{"formula": "C₆H₈I₂N₂Ni", "sg": "P2/c", "xc": "HSE", "remark": "doubtful: it includes the strain energy of another functional's geometry", "enthalpy of formation [eV per atom]": -0.2}
{"formula": "Li₂AgAsI₆", "sg": "R3̄", "xc": "GGA-PBEsol", "enthalpy of formation [eV per atom]": -0.8}
{"formula": "Ba₂PdS", "sg": "Imma", "xc": "r²SCAN", "enthalpy of formation [eV per atom]": -1.4}
{"formula": "zeta′-Au₅Sn", "xc": "PET-OMat-S (machine-learned potential)", "enthalpy of formation [eV per atom]": -0.1, "measured": "formation enthalpy -34.8 kJ/mol (ζ′, hcp)"}
{"formula": "Ru₅Co₃", "sg": "Im3̄m", "xc": "r²SCAN", "enthalpy of formation [eV per atom]": 0.3}
{"formula": "U₃Si", "sg": "Pm3̄m", "xc": "PBEsol+SOC", "enthalpy of formation [eV per atom]": -0.2, "measured": "U3Si (I4/mcm): formation enthalpy -22 kcal/mol, or -0.239 eV/atom (298 K)"}
{"formula": "BaAg2ZnSn", "sg": "Imm2", "xc": "r2SCAN+SOC", "enthalpy of formation [eV per atom]": -0.3}
{"formula": "VMoAlGe₃", "sg": "Cm", "xc": "GGA-PBEsol", "enthalpy of formation [eV per atom]": -0.2}